First-principles data

With DFT (r2SCAN), we obtain for Ga-site Sn at an a-type TED in GaN in P6$_{3}$mc (Burgers vector 1/3⟨11-20⟩, line along [0001], glide plane (1-100), core structure: 8 ring, one defect per 10.4 Å of line) a nearest-neighbour distance of Sn in the bulk, charge state +1 of 2.04 Å and a Löwdin charge of Sn in the bulk, charge state +1 of 1.46 e.

Calculations on an extra Sn atom in hydrogenated amorphous carbon (a-C:H) with 36% H (charge +2, mean over cells' lowest sites) with DFT (r2SCAN) (remark: this method missed its lab check; the glass is a bond-switching model; charge or spin leaves the guest in some cells) yield a NN distance around Sn of 2.17 Å.